First-principles data

With HSE06, we obtain for TaYZnSrO6 (F-43m) a density of 6.901 g/cm^3, a mean nearest-neighbour distance of 2.128 Å, a unit-cell edge length a of 7.934 Å and an average distance from the Zn site to its 6 nearest neighbors of 2.017 Å.
With HSE06, we obtain for Al2CoSi2 (C2/m) an electronic DOS in a window of about ±0.2 eV centered on the Fermi energy of 0.214 states/eV per atom.
Calculations on SbS (P-3m1) (+1% biaxial strain in the (0001) plane, other dimensions held) with vdW-DF3-opt2 yield a strain energy per atom of 1.890 meV atom⁻¹ and a ⟨σ_∥⟩ (tension positive) of 1.189 GPa.
With MS-PBEl, we obtain for Ti4RuAu (P4/mmm) (+1.2% uniaxial strain along [001]) a volume of 16 Å^3/atom.
Calculations on Rh7Sn (Fm-3m) with LDA+SOC yield an electronic DOS in a window of about ±0.2 eV centered on the Fermi energy of 1.030 states/eV per atom.
Calculations on Mo2TaC2 (R-3m) with PBEsol yield a volume of 12 Å^3/atom.
Calculations on NiMn5 (P-62m) with RPA@r²SCAN yield a formation energy of 0.0 eV atom⁻¹.
Calculations on FeLuC2 (P4/nmm) with PBEsol+DMFT yield a maximum long-time d-shell magnetic moment in the paramagnetic phase of 1.034 Bohr magnetons, a max. instantaneous d moment of 2.000 Bohr magnetons and a quasi-particle mass in units of the bare band mass of 2.275.